Simulation summary

According to ωB97X-D3(BJ), gaseous AuF3⁻ (doublet, anion of: gold trifluoride) has a shortest Au-F distance (center to ligand) of 1.980 Å, a longest Au-F distance (center to ligand) of 2.073 Å, a smallest F-Au-F angle of 96 degrees and a largest F-Au-F angle of 168 degrees.